DFT results

We ran PBEsol ΔSCF on r²SCAN+rVV10 geometries on a Hf atom (in HfI3; bonded to 3 I, and to 3 O of the surface) of the adsorbed product of the step O-H* + HfI4 → O-HfI3* + HI on hydroxylated m-HfO₂(1̄11) with terminal and bridging OH coverages of 2.3 and 2.3 nm⁻² (at a coverage of 0.76/nm²) (remark: its lab check passed, but had no case like this; its calibration, in a metal, may not carry over; the product may have lower forms; less sure for a transition metal in a compound) and found that its Hf 4f7/2 BE (vs. E_vac of the adsorbate-free surface, one-point calibration to experiment) is 21.28 eV.